Computed values

Task: estimate the r2SCAN result for the (001) surface of tetragonal AlGeLaZn₂ (P4/nmm, no. 129) (a half layer of Ge termination above 2 Zn).
Answer: work function 5.04 eV

Task: estimate the r2SCAN result for the (101̄1) surface of hexagonal Sc₆YZr (P6̄m2, no. 187) (ScZr termination above YSc).
Answer: work function 3.19 eV

Task: estimate the r2SCAN+rVV10 result for the (110) surface of Ba3AlO (Pm-3m) (ending in half a plane of Ba over BaAlO).
Answer: work function 2.16 eV

Task: estimate the r2SCAN result for the (100) surface of monoclinic Ca₄Ge₄In (C2/c, no. 15) (a half layer of In termination above Ca).
Answer: work function 3.79 eV

Task: estimate the r2SCAN result for the (0001) surface of AlNTi₂ MAX phase (Al termination above Ti).
Answer: work function 4.01 eV

Q: What does r2SCAN give for the (110) surface of Hf3Si2 (P4/mbm) (ending in Hf over 2 Hf)?
A: The work function is 4.07 eV.

Task: estimate the r2SCAN result for the (100) surface of orthorhombic IrPtSi₄Y₂ (Amm2, no. 38) (YIrSi₂ termination above YPtSi₂).
Answer: work function 4.11 eV

Task: estimate the r2SCAN result for the (0001) surface of η-TiNi3 (P63/mmc) (ending in TiNi3 over TiNi3).
Answer: work function 4.89 eV

Q: What does r2SCAN give for the (001) surface of monoclinic Cu₁₀Hg₃S₂₀Sn₅Zn₂ (C2, no. 5) (Hg termination above S, Cu, S, Sn and S)?
A: The work function is 5.56 eV.

Task: estimate the r2SCAN result for the (110) surface of orthorhombic In₁₁Ni₆Pr₅ (Cmmm, no. 65) (Pr termination above Ni).
Answer: work function 3.27 eV

Task: estimate the r2SCAN result for the (101) surface of TiPt5Ga (P4/mmm) (ending in half a plane of Pt over Pt and Pt).
Answer: work function 4.96 eV

Q: What does r2SCAN give for the (100) surface of monoclinic Ag₃BiSe₄ (C2/m, no. 12) (AgBiSe₂ termination above Se)?
A: The work function is 4.77 eV.